DFT results

Q: What does DFT (r2SCAN) give for Y2Mn4Ga3C3 (C2)?
A: The electrons per atom (filled shells, Y 4d) is 2.2, the electrons per atom (filled shells, Mn 3d) is 5.6, the band centre from the Fermi level (filled shells, Mn 3d) is -2.87 eV, the electrons per atom (filled shells, Ga 4s) is 1.0, the band centre from the Fermi level (filled shells, Ga 4s) is -7.07 eV and the electrons per atom (filled shells, Ga 4p) is 2.4.

Task: estimate the DFT (r2SCAN) result for Sr2RhPd4Sn3 (P-4m2).
Answer: nearest neighbours (Pd–Sn) 2.64 Å, nearest neighbours (Rh–Pd) 2.71 Å and nearest neighbours (Sr–Pd) 3.30 Å

Task: estimate the r²SCAN+rVV10 result for Cs2CaZnAs2 (Ibam).
Answer: electron density of states mass 0.55 m_e, effective density of conduction states at 300 K 1e+19 per cm³, distance to the next conduction band 0.30 eV, hole mass 1.5 m_e, hole density of states mass 4.6 m_e and effective density of valence states at 300 K 2.5e+20 per cm³

Task: estimate the r²SCAN+rVV10 shifted to the HSE06 gap result for hexagonal GdHICl (#186).
Answer: refractive index at long wavelengths 2.10, electronic permittivity 4.40, refractive index at 589 nm 2.15, birefringence at long wavelengths 0.068, birefringence at 589 nm 0.079 and Abbe number 27